Formula & Symmetry & Functional & Remark & E_mix (ref. Cd₅ZnP₂As₂ and Cd₅ZnP₂Bi₂, both Cmmm) [meV per atom] \\
\hline
Cd₅ZnP₂BiAs & Amm2, orthorhombic & PET-OMat-S (machine-learned potential) & doubtful: the cell and its end members may not have kept one structure & -7.988 \\